Simulation summary

According to r2SCAN+rVV10, without spin-orbit coupling, at 300 K, BGSe (Pc) has an electron DOS mass of 0.24 m₀ and a hole density-of-states effective mass of 1.40 m₀. According to r2SCAN+rVV10, V₅Ag₈Na₂Rb₃Cs₂O₂₀ (C2) has an electron DOS mass of 1.50 m₀, a hole density-of-states effective mass of 1.87 m₀, a smallest vertical gap to the next band up among states near the conduction band edge of 0.03 eV, an electron effective mass in the lightest direction of 0.90 m₀, a heaviest principal electron mass of 5.69 m₀ and an energy separation between the CBM and the opposite-spin conduction band edge of 0.00 eV. According to r2SCAN+rVV10, without spin-orbit coupling, at 300 K, potassium lanthanum sulfide (R3̄m) has an electron DOS mass of 1.63 m₀ and a hole density-of-states effective mass of 3.11 m₀. At the DFT-r2SCAN level, BeAg₂SiSe₄ (I4̄) shows an electron DOS mass of 0.18 m₀, a hole density-of-states effective mass of 3.11 m₀, a smallest vertical gap to the next band up among states near the conduction band edge of 0.64 eV, an electron effective mass in the lightest direction of 0.18 m₀, a heaviest principal electron mass of 0.18 m₀ and an energy separation between the CBM and the opposite-spin conduction band edge of 0.00 eV. At the r2SCAN+rVV10 level, ScGaTeO6 (P42nm) shows an electron DOS mass of 0.42 m₀, a hole density-of-states effective mass of 1.77 m₀, a smallest vertical gap to the next band up among states near the conduction band edge of 0.72 eV, an electron effective mass in the lightest direction of 0.42 m₀, a heaviest principal electron mass of 0.43 m₀ and an energy separation between the CBM and the opposite-spin conduction band edge of 0.00 eV. According to r2SCAN+rVV10, sodalite-type tetracalcium trialuminate has an electron DOS mass of 0.48 m₀, a hole density-of-states effective mass of 32.61 m₀, a smallest vertical gap to the next band up among states near the conduction band edge of 2.29 eV, an electron effective mass in the lightest direction of 0.48 m₀, a heaviest principal electron mass of 0.48 m₀ and an energy separation between the CBM and the opposite-spin conduction band edge of 0.00 eV. At the r2SCAN+rVV10, without spin-orbit coupling, at 300 K level, lithium aluminum disulfide (R3̄m) shows an electron DOS mass of 1.48 m₀ and a hole density-of-states effective mass of 4.57 m₀. At the r2SCAN, without spin-orbit coupling, at 300 K level, Mg27Cd8SnTe36 (P-4m2) shows an electron DOS mass of 0.22 m₀ and a hole density-of-states effective mass of 1.87 m₀. At the r2SCAN+rVV10 level, zinc silicate-I shows an electron DOS mass of 0.39 m₀, a hole density-of-states effective mass of 4.05 m₀, a smallest vertical gap to the next band up among states near the conduction band edge of 2.78 eV, an electron effective mass in the lightest direction of 0.38 m₀, a heaviest principal electron mass of 0.40 m₀ and an energy separation between the CBM and the opposite-spin conduction band edge of 0.00 eV. According to DFT-r2SCAN, lithium thiogallate (P3m1) has an electron DOS mass of 0.24 m₀, a hole density-of-states effective mass of 5.18 m₀, a smallest vertical gap to the next band up among states near the conduction band edge of 3.86 eV, an electron effective mass in the lightest direction of 0.20 m₀, a heaviest principal electron mass of 0.37 m₀ and an energy separation between the CBM and the opposite-spin conduction band edge of 0.00 eV. At the r2SCAN+rVV10 level, AlGeO₆As (P1) shows an electron DOS mass of 0.48 m₀, a hole density-of-states effective mass of 8.51 m₀, a smallest vertical gap to the next band up among states near the conduction band edge of 3.43 eV, an electron effective mass in the lightest direction of 0.46 m₀, a heaviest principal electron mass of 0.56 m₀ and an energy separation between the CBM and the opposite-spin conduction band edge of 0.00 eV. According to r2SCAN+rVV10, PrCs₂Te₂I (P3̄m1) has an electron DOS mass of 2.05 m₀, a hole density-of-states effective mass of 1.87 m₀, a smallest vertical gap to the next band up among states near the conduction band edge of 1.36 eV, an electron effective mass in the lightest direction of 0.49 m₀, a heaviest principal electron mass of 3.83 m₀ and an energy separation between the CBM and the opposite-spin conduction band edge of 0.00 eV. At the r2SCAN+rVV10 level, ordered Cs₁.₅K₀.₅TeO₃ (P3̄) shows an electron DOS mass of 2.66 m₀, a hole density-of-states effective mass of 3.35 m₀, a smallest vertical gap to the next band up among states near the conduction band edge of 0.46 eV, an electron effective mass in the lightest direction of 1.47 m₀, a heaviest principal electron mass of 2.86 m₀ and an energy separation between the CBM and the opposite-spin conduction band edge of 0.00 eV. At the r2SCAN, at 300 K level, AuBi₅Ag₆Cs₁₂Cl₃₆ (C2/m) shows an electron DOS mass of 5.98 m₀ and a hole density-of-states effective mass of 0.78 m₀. At the DFT-r2SCAN level, magnesium sesquicarbide (C2/m) shows an electron DOS mass of 0.53 m₀, a hole density-of-states effective mass of 2.23 m₀, a smallest vertical gap to the next band up among states near the conduction band edge of 0.49 eV, an electron effective mass in the lightest direction of 0.17 m₀, a heaviest principal electron mass of 1.54 m₀ and an energy separation between the CBM and the opposite-spin conduction band edge of 0.00 eV. According to r2SCAN, without spin-orbit coupling, at 300 K, Nd₂Ge₃O₉ (P1̄) has an electron DOS mass of 0.44 m₀ and a hole density-of-states effective mass of 3.71 m₀.